intermetallic Hf₂Rh₃Zn (space group No. 164) by r²SCAN -> Fermi-level DOS projected onto Hf 5d orbitals (per eV per Hf atom) 0.55, Fermi-level DOS projected onto Rh 4d orbitals (per eV per Rh atom) 0.64, Fermi-level DOS projected onto Zn 3d orbitals (per eV per Zn atom) 0.007
intermetallic SrIrAl₆ (space group No. 123) by r²SCAN -> Fermi-level DOS projected onto Sr 4d orbitals (per eV per Sr atom) 0.32, Fermi-level DOS projected onto Ir 5d orbitals (per eV per Ir atom) 0.28, Fermi-level DOS projected onto Al 3p orbitals (per eV per Al atom) 0.28
intermetallic Ni₂CuZn₈ (space group No. 12) by r²SCAN -> Fermi-level DOS projected onto Ni 3d orbitals (per eV per Ni atom) 0.52, Fermi-level DOS projected onto Cu 3d orbitals (per eV per Cu atom) 0.067, Fermi-level DOS projected onto Zn 3d orbitals (per eV per Zn atom) 0.007
Ba₂Pt₄ZnSb₃ (barium platinum zinc antimonide) (space group No. 115) by r²SCAN -> Fermi-level DOS projected onto Ba 5d orbitals (per eV per Ba atom) 0.47, Fermi-level DOS projected onto Pt 5d orbitals (per eV per Pt atom) 0.33, Fermi-level DOS projected onto Zn 3d orbitals (per eV per Zn atom) 0.006, Fermi-level DOS projected onto Sb 5s orbitals (per eV per Sb atom) 0.032, Fermi-level DOS projected onto Sb 5p orbitals (per eV per Sb atom) 0.47
intermetallic Y₅MgIn₄ (space group No. 123) by r²SCAN -> Fermi-level DOS projected onto Y 4d orbitals (per eV per Y atom) 0.81, Fermi-level DOS projected onto In 5s orbitals (per eV per In atom) 0.026, Fermi-level DOS projected onto In 5p orbitals (per eV per In atom) 0.18
HfZrSb (hafnium zirconium antimonide) (space group No. 62) by r²SCAN -> Fermi-level DOS projected onto Hf 5d orbitals (per eV per Hf atom) 1.17, Fermi-level DOS projected onto Zr 4d orbitals (per eV per Zr atom) 0.81, Fermi-level DOS projected onto Sb 5s orbitals (per eV per Sb atom) 0.011, Fermi-level DOS projected onto Sb 5p orbitals (per eV per Sb atom) 0.094
SrAg2O3 (space group Pmmn) by r²SCAN -> Fermi-level DOS projected onto Ag 4d orbitals (per eV per Ag atom) 0.27, Fermi-level DOS projected onto Sr 4d orbitals (per eV per Sr atom) 0.027, Fermi-level DOS projected onto O 2p orbitals (per eV per O atom) 0.26
intermetallic Pd₈Zn (space group No. 139) by r²SCAN -> Fermi-level DOS projected onto Pd 4d orbitals (per eV per Pd atom) 1.47, Fermi-level DOS projected onto Zn 3d orbitals (per eV per Zn atom) 0.006
intermetallic Zr₃Ir₄ (space group No. 148) by r²SCAN -> Fermi-level DOS projected onto Zr 4d orbitals (per eV per Zr atom) 0.52, Fermi-level DOS projected onto Ir 5d orbitals (per eV per Ir atom) 0.55
intermetallic LaIrPdGa₂ (space group No. 129) by r²SCAN -> Fermi-level DOS projected onto La 5d orbitals (per eV per La atom) 0.99, Fermi-level DOS projected onto La 4f orbitals (per eV per La atom) 0.12, Fermi-level DOS projected onto Ir 5d orbitals (per eV per Ir atom) 0.61, Fermi-level DOS projected onto Pd 4d orbitals (per eV per Pd atom) 0.35, Fermi-level DOS projected onto Ga 4s orbitals (per eV per Ga atom) 0.068, Fermi-level DOS projected onto Ga 4p orbitals (per eV per Ga atom) 0.66
intermetallic NiIr₄CuGa₂ (space group No. 123) by r²SCAN -> Fermi-level DOS projected onto Ni 3d orbitals (per eV per Ni atom) 0.53, Fermi-level DOS projected onto Ir 5d orbitals (per eV per Ir atom) 0.57, Fermi-level DOS projected onto Cu 3d orbitals (per eV per Cu atom) 0.42, Fermi-level DOS projected onto Ga 4s orbitals (per eV per Ga atom) 0.020, Fermi-level DOS projected onto Ga 4p orbitals (per eV per Ga atom) 0.098
intermetallic Hf₃Pd₄Al (space group No. 123) by r²SCAN -> Fermi-level DOS projected onto Hf 5d orbitals (per eV per Hf atom) 0.90, Fermi-level DOS projected onto Pd 4d orbitals (per eV per Pd atom) 0.27, Fermi-level DOS projected onto Al 3p orbitals (per eV per Al atom) 0.41
Nb₄Fe₂N (niobium iron nitride) (space group No. 227) by r²SCAN -> Fermi-level DOS projected onto Nb 4d orbitals (per eV per Nb atom) 0.57, Fermi-level DOS projected onto Fe 3d orbitals (per eV per Fe atom) 0.76, Fermi-level DOS projected onto N 2p orbitals (per eV per N atom) 0.055
Mn₂PdN (manganese palladium nitride) (space group No. 59) by r²SCAN -> Fermi-level DOS projected onto Mn 3d orbitals (per eV per Mn atom) 0.26, Fermi-level DOS projected onto Pd 4d orbitals (per eV per Pd atom) 0.17, Fermi-level DOS projected onto N 2p orbitals (per eV per N atom) 0.19
Ag2AuSnSe4 (space group I-42m) by r²SCAN+rVV10 -> Fermi-level DOS projected onto Ag 4d orbitals (per eV per Ag atom) 0.34, Fermi-level DOS projected onto Au 5d orbitals (per eV per Au atom) 0.62, Fermi-level DOS projected onto Sn 5s orbitals (per eV per Sn atom) 0.015, Fermi-level DOS projected onto Sn 5p orbitals (per eV per Sn atom) 0.052, Fermi-level DOS projected onto Se 4p orbitals (per eV per Se atom) 0.79
MnNi₅S (manganese nickel sulfide) (space group No. 123) by r²SCAN -> Fermi-level DOS projected onto Mn 3d orbitals (per eV per Mn atom) 0.074, Fermi-level DOS projected onto Ni 3d orbitals (per eV per Ni atom) 0.45, Fermi-level DOS projected onto S 3p orbitals (per eV per S atom) 0.22